Computed values

Ge5Si11 (space group Cm), neutral Ge vacancy (site 2 of 5), 32-atom cell, Ge-rich
functional: AM05
remark: doubtful: it includes the strain energy of another functional's geometry
E_f: 3.27 eV

IrLaZn, (11-20)-oriented film, about 11 Å thick, with Pt for the outermost Ir
functional: GGA-PBEsol
vacuum work function: 3.50 eV

Sc2Rh3Ga (space group P-3m1)
functional: PET-OMat-S (machine-learned potential)
ΔHf: -0.95 eV atom⁻¹

tetragonal AlRh2Ta (space group I4/mmm, tetragonal), neutral Al vacancy, 32-atom cell, from the pure elements
functional: GGA-PBEsol
E_f: 2.40 eV

hexagonal neptunium trichloride(0001) slab (space group P63/m, hexagonal), 8.4 Å film
functional: HSE06 hybrid DFT
remark: doubtful
computed Eg: 3.48 eV

pseudobrookite-type O5Sc2Ti(001) slab, 5.0 Å film
functional: HSE03
computed Eg: 4.32 eV

tetragonal Co4CuSc5 (space group P4/mmm, tetragonal)
functional: r2SCAN+rVV10
computed Eg: 0.00 eV

D0c AlPt3, Al-site Nb, 25% Nb
functional: HSE06 hybrid DFT
remark: doubtful: the cell's symmetry or starting geometry may have kept it from a lower structure
near-Fermi-level density of states (DOS, window half-width ≈ 0.4 eV): 0.392 states/eV per atom

orthorhombic MoSe4Ta (space group Pmma, orthorhombic), two-dimensional crystal, 4 layers
functional: vdW-DF2
near-Fermi-level density of states (DOS, window half-width ≈ 0.2 eV): 0.619 states/eV per atom

monoclinic Se3Sn2Sr (space group C2/m, monoclinic), Sn-site In, 1 in 10
functional: HSE06 hybrid DFT
computed width of the largest electronic gap close to EF: 0.758 eV
computed energy separation between the highest filled and lowest empty states: 0.000 eV

orthorhombic Co3Nb (space group Pmmn, orthorhombic)
functional: MACE-MPA-0 (machine-learned potential)
average volume per atom: 12.3 A^3/atom

LaZnPS (space group R-3m), (11-20) surface, 6.5 Å film
functional: r2SCAN meta-GGA
surface energy per unit area: 0.58 J m-2

Ga4AlN2P3 (space group Cm)
functional: SevenNet-l3i5 (machine-learned potential)
average volume per atom: 17.1 A^3/atom

TiMo6 (space group Fmmm), (100) surface, 7.8 Å film
functional: GGA-PBEsol
near-Fermi-level density of states (DOS, window half-width ≈ 0.2 eV): 0.992 states/eV per atom

orthorhombic Si8Ti3W (space group C222, orthorhombic), neutral Si vacancy (next to 5 Si, 4 Ti and 1 W), 24-atom cell, from the pure elements
functional: GGA-PBEsol
E_f: 2.32 eV

tetragonal Au4InSc5(101) slab (space group P4/mmm, tetragonal), 6.6 Å film
functional: GGA-PBEsol
surface energy per unit area: 1.52 J m-2

tetragonal Ag3Au2 (space group I4/mmm, tetragonal), Ag-site In (next to 8 Ag and 4 Au), 1 in 15
functional: GGA-PBEsol
remark: doubtful
substitution energy E_sub: -0.32 eV

monoclinic Au2Ba2Ge3Mg2Si (space group C2, monoclinic)
functional: PET-MAD-S 1.6 (machine-learned potential)
G_Hill: 40.36 GPa
E_VRH: 99.19 GPa
highest Γ-point phonon frequency of the simulation cell: 305.6 cm-1
energy of mixing ΔE_mix (reference states: BaMgAuSi2 and BaMgAuGe2, both in space group I-4m2): -0.763 meV per atom
Poisson's ratio from the Hill-averaged bulk and shear moduli: 0.229
longitudinal wave speed cL in a polycrystal: 4.050 km s⁻¹

rhombohedral Cs4La4SSe3Te4 (space group R3m, rhombohedral)
functional: HSE06 hybrid DFT
ΔHf: -1.86 eV atom⁻¹

monoclinic Hg6Se3Te4Zn (space group Cm, monoclinic), neutral Se-on-Hg antisite (site 5 of 6), 42-atom cell, from the pure elements
functional: DFT-LDA
remark: doubtful: it includes the strain energy of another functional's geometry
E_f: 1.74 eV

orthorhombic Ca3H2Pb (space group Cmcm, orthorhombic)
functional: HSEsol
computed minimum direct band gap: 0.475 eV

tetragonal Al5Ti2Zr (space group I4/mmm, tetragonal), Al-site Si (next to 8 Al and 4 Zr), 1 in 25
functional: MACE-MPA-0 (machine-learned potential)
substitution energy E_sub: 0.18 eV

tetragonal Hf3Y4 (space group I4/mmm, tetragonal)
functional: MS0
computed Eg: 0.00 eV

tetragonal Al2Ga2Yb(100) slab (space group I4/mmm, tetragonal), 8.3 Å film
functional: r2SCAN meta-GGA
remark: doubtful
near-Fermi-level density of states (DOS, window half-width ≈ 0.2 eV): 1.305 states/eV per atom